r2SCAN+rVV10 with HSE06 band edges gives a rubidium-site vacancy in Rb2CuTaSe4 in Fddd, orthorhombic (remark: further charges may be stable) an unpaired-spin count for q = 0 of 1 and an unpaired-spin count for q = -1 of 0.00.

r2SCAN with HSE06 band edges predicts that Ca on Sn's site in Ca2SnO4 in Imma (remark: further charges may be stable) has an unpaired-spin count for q = -1 of 1 and an unpaired-spin count for q = -2 of 0.00.

r2SCAN with HSE06 band edges gives a beryllium-site vacancy in Zn2BeO3 in Imm2, orthorhombic (remark: further charges may be stable) an unpaired-spin count for q = +2 of 2, an unpaired-spin count for q = 0 of 2, an unpaired-spin count for q = -1 of 1 and an unpaired-spin count for q = -2 of 0.00.

r2SCAN with HSE06 band edges gives the lithium interstitial in β-NaBH4 in P4_2/nmc, tetragonal (remark: further charges may be stable) an unpaired-spin count for q = +1 of 0.00 and an unpaired-spin count for q = 0 of 1.

r2SCAN with HSE06 band edges gives lithium at the cadmium position in Cd5OS4 in I-4m2, tetragonal (site 4e at 0 0 0.22) (remark: further charges may be stable) an unpaired-spin count for q = 0 of 1 and an unpaired-spin count for q = -1 of 0.00.

r2SCAN with HSE06 band edges predicts that a selenium-site vacancy in La2SiO4Se in Pbcm, orthorhombic (remark: further charges may be stable) has an unpaired-spin count for q = +2 of 0.00, an unpaired-spin count for q = +1 of 1 and an unpaired-spin count for q = 0 of 0.00.

r2SCAN with HSE06 band edges gives a sulfur-site vacancy in Cu3P4S3Br3 in Pnma, orthorhombic (site 4c at 0.44 0.25 0.38) an unpaired-spin count for q = 0 of 0.00, an unpaired-spin count for q = -1 of 1 and an unpaired-spin count for q = -2 of 0.00.

r2SCAN with HSE06 band edges predicts that Ni on Mg's site in SrMg2S3 in P-3m1 has an unpaired-spin count for q = +2 of 0.00, an unpaired-spin count for q = +1 of 1, an unpaired-spin count for q = 0 of 2, an unpaired-spin count for q = -1 of 1 and an unpaired-spin count for q = -2 of 0.00.

r2SCAN with HSE06 band edges gives a silicon-site vacancy in AgCuCdSiSe4 in I-4, tetragonal (remark: further charges may be stable) an unpaired-spin count for q = +2 of 0.00 and an unpaired-spin count for q = -1 of 1.

r2SCAN with HSE06 band edges gives lanthanum at the barium position in BaZn2(PO4)2 in P2_1/c, monoclinic (remark: further charges may be stable) an unpaired-spin count for q = +1 of 0.00 and an unpaired-spin count for q = 0 of 1.

r2SCAN with HSE06 band edges gives antisite zinc on the tin sublattice in chalcopyrite ZnSnP2 in I-42d, tetragonal (remark: further charges may be stable) an unpaired-spin count for q = -1 of 1 and an unpaired-spin count for q = -2 of 0.00.

r2SCAN with HSE06 band edges predicts that Cl on O's site in La2Pd2O5 in P42/m (site 8k at 0.2 0.59 0.24) has an unpaired-spin count for q = +1 of 0.00, an unpaired-spin count for q = 0 of 1 and an unpaired-spin count for q = -1 of 2.

r2SCAN with HSE06 band edges predicts that antisite zinc on the tin sublattice in Zn2SnSiN4 in Pmn2_1, orthorhombic (remark: further charges may be stable) has an unpaired-spin count for q = -1 of 1 and an unpaired-spin count for q = -2 of 0.00.

r2SCAN with HSE06 band edges gives Mg on Ga's site in GaF3 in R-3c (remark: further charges may be stable) an unpaired-spin count for q = 0 of 1 and an unpaired-spin count for q = -1 of 0.00.

r2SCAN with HSE06 band edges predicts that lithium at the beryllium position in K2Na4Be2O5 in P4_2/mnm, tetragonal (remark: further charges may be stable) has an unpaired-spin count for q = 0 of 1 and an unpaired-spin count for q = -1 of 0.00.

r2SCAN+rVV10 with HSE06 band edges gives La on Ba's site in BaThBr6 in Pmma (remark: further charges may be stable; Its formation energy is below zero at every Fermi level, so either the crystal takes up this defect in bulk, or a competing phase that would limit it isn't listed) an unpaired-spin count for q = +1 of 0.00 and an unpaired-spin count for q = 0 of 1.

r2SCAN with HSE06 band edges predicts that aluminum at the zinc position in ZnBeSe2 in I-42d, tetragonal has an unpaired-spin count for q = +1 of 0.00, an unpaired-spin count for q = 0 of 1 and an unpaired-spin count for q = -1 of 0.00.

r2SCAN with HSE06 band edges predicts that silicon at the gallium position in Ga2S3 in Imm2, orthorhombic has an unpaired-spin count for q = +1 of 0.00, an unpaired-spin count for q = 0 of 1 and an unpaired-spin count for q = -1 of 0.00.

r2SCAN with HSE06 band edges gives aluminum at the germanium position in MgGeN2 in I-42d, tetragonal (remark: further charges may be stable) an unpaired-spin count for q = 0 of 1 and an unpaired-spin count for q = -1 of 0.00.

r2SCAN+rVV10 with HSE06 band edges gives a nitrogen-site vacancy in C17H16N2 in P-1, triclinic (site 2i at 0.17 0.87 0.19) an unpaired-spin count for q = +1 of 0.00, an unpaired-spin count for q = 0 of 1 and an unpaired-spin count for q = -1 of 0.00.

r2SCAN with HSE06 band edges predicts that aluminum at the zinc position in AgZn3InS5 in P1, triclinic (site 1a at 0.5 0.94 0.79) (remark: further charges may be stable) has an unpaired-spin count for q = +1 of 0.00 and an unpaired-spin count for q = 0 of 1.

r2SCAN with HSE06 band edges gives aluminum at the silicon position in cubic Mg2Si an unpaired-spin count for q = 0 of 1 and an unpaired-spin count for q = -1 of 0.00.

r2SCAN+rVV10 with HSE06 band edges predicts that P on S's site in beta-GeS2 in P21/c (site 4e at 0.07 0.17 0.6) has an unpaired-spin count for q = +1 of 0.00, an unpaired-spin count for q = 0 of 1 and an unpaired-spin count for q = -1 of 0.00.

r2SCAN with HSE06 band edges predicts that boron at the nitrogen position in sinoite (Si2ON2) (remark: further charges may be stable) has an unpaired-spin count for q = +4 of 0.00, an unpaired-spin count for q = +3 of 1, an unpaired-spin count for q = +2 of 0.00, an unpaired-spin count for q = +1 of 1, an unpaired-spin count for q = 0 of 0.00 and an unpaired-spin count for q = -1 of 1.

r2SCAN with HSE06 band edges gives Zn vacancy in AgZn3GaS5 in P1 (site 1a at 0.01 0.79 0.41) (remark: further charges may be stable) an unpaired-spin count for q = +2 of 0.00, an unpaired-spin count for q = 0 of 0.00, an unpaired-spin count for q = -1 of 1 and an unpaired-spin count for q = -2 of 0.00.

r2SCAN with HSE06 band edges gives interstitial Be in LiBeP in P4/nmm (remark: further charges may be stable) an unpaired-spin count for q = +2 of 0.00 and an unpaired-spin count for q = -1 of 1.

r2SCAN with HSE06 band edges gives lithium at the calcium position in monoclinic Sr2CaWO6 an unpaired-spin count for q = +1 of 0.00, an unpaired-spin count for q = 0 of 1 and an unpaired-spin count for q = -1 of 0.00.

r2SCAN with HSE06 band edges gives arsenic at the selenium position in Na2Se3 in Pnma, orthorhombic (site 4c at 0.38 0.25 0.2) an unpaired-spin count for q = +1 of 0.00, an unpaired-spin count for q = 0 of 1 and an unpaired-spin count for q = -1 of 0.00.

r2SCAN+rVV10 with HSE06 band edges predicts that Sn on Sb's site in YSbS3 in P21/m has an unpaired-spin count for q = +1 of 0.00, an unpaired-spin count for q = 0 of 1 and an unpaired-spin count for q = -1 of 0.00.

r2SCAN+rVV10 with HSE06 band edges gives a selenium-site vacancy in CuInGeSe4 in I-4, tetragonal an unpaired-spin count for q = +2 of 0.00, an unpaired-spin count for q = 0 of 0.00, an unpaired-spin count for q = -1 of 1 and an unpaired-spin count for q = -2 of 0.00.

r2SCAN+rVV10 with HSE06 band edges gives antisite indium on the phosphorus sublattice in Ba3In2P4 in C2/c, monoclinic (site 8f at 0.12 0.33 0.03) (remark: further charges may be stable) an unpaired-spin count for q = +4 of 0.00, an unpaired-spin count for q = -1 of 1 and an unpaired-spin count for q = -2 of 0.00.

r2SCAN with HSE06 band edges predicts that iodine at the selenium position in OsSbSe in P2_1/c, monoclinic has an unpaired-spin count for q = +1 of 0.00, an unpaired-spin count for q = 0 of 1 and an unpaired-spin count for q = -1 of 0.00.